At the LAK on r2SCAN geometries level, an O vacancy holding one H (charge 0; as H on metal; the missing O was bonded to 3 Ga; nearest metals Ga at 1.8 Å, Ga at 1.9 Å, Ga at 2.2 Å, Ga at 3.3 Å and In at 3.9 Å) in amorphous In-Ga-O with In:Ga = 1:5 (remark: not checked against measurements; a learned potential made the glass; the structure isn't a minimum in HSE06; this form is never the stable one in HSE06) shows a standard deviation of the whole ESR pattern from In, Ga and H hyperfine splittings of 571.0 mT, a standard deviation of the whole ESR pattern from In, Ga and H hyperfine splittings (without the nucleus that adds most) of 12.2 mT and a participation ratio of the spin (as a share of a cell of about 180 atoms) of 0.030.
According to optB88-vdW//r2SCAN+rVV10, the reaction PhPO3H2 → C6H6O3P* + H* (by O-H scission, with the H going to the surface's N; PhPO3H2 = phenylphosphonic acid) on bare TiN(100) (1.16 nm² cell) (remark: not checked against measurements) has a reaction energy (from the separated reactants to the adsorbed products) of -2.84 eV.
According to DFT (LDA), Pca2₁ ZrO2 (biaxially strained (-3%) (101) film, monodomain state, direction 1 the long axis and direction 3 the polar axis, with P measured from fluorite) (remark: not checked against measurements) has an elastic constant C11 of 455 GPa, an elastic constant C22 of 365 GPa, an elastic constant C33 of 361 GPa, an elastic constant C23 of 133 GPa, an elastic constant C13 of 153 GPa and an elastic constant C12 of 212 GPa.
At the r2SCAN ΔSCF on r2SCAN+rVV10 geometries level, a surface Ru atom (bonded to H, 6 Al and 4 Ru; level with the adsorbate-free surface's top heavy atom) beside intact adsorbed HfCp(NMe2)3 on clean RuAl(110) surface (surface coverage 1.00 nm⁻²) (remark: its lab check passed, but had no case like this; partly dissociated, with a bond stretched by over 18%; at best metastable, as a reacted form is lower) shows a core-level Ru 3d5/2 binding-energy shift (relative to the substrate's own line) of -0.16 eV, an initial-state part of the Ru 3d5/2 shift (relative to the substrate's own line) of -0.04 eV and a final-state (screening) part of the Ru 3d5/2 shift (relative to the substrate's own line) of -0.12 eV.
At the HSE06 (relaxed in HSE06) level, substitutional hydrogen on an oxygen site, H_O, in amorphous indium gallium zinc oxide (In:Ga:Zn = 10:1:1) (at EF = E_CBM, against ½O2 and ½H2) (remark: a learned potential made the glass; not checked against measurements) shows a standard deviation over sites of the formation energy (charge +1) of 0.32 eV.
At the ωB97M-V//ωB97X-D3(BJ) level, the gas-phase dissociation SiMe2(OtBu)⁻ → SiMe(OtBu) + CH3⁻ (remark: not checked against measurements) shows a dissociation energy at 0 K of 3.09 eV.
According to HSE06+rVV10 on r2SCAN+rVV10 geometries, one Cu atom on a free-standing pristine ZrS2 monolayer with the octahedral 1T structure (remark: not checked against measurements; may not be converged) has a barrier to pass through the sheet from where it lands of 2.57 eV.
According to r2SCAN-D4//ωB97X-D3(BJ), the reaction C3F6(g) → C2F3(g) + CF3(g) (parent molecule: hexafluoropropene) (remark: not checked against measurements) has a bond dissociation energy at 0 K of 4.37 eV.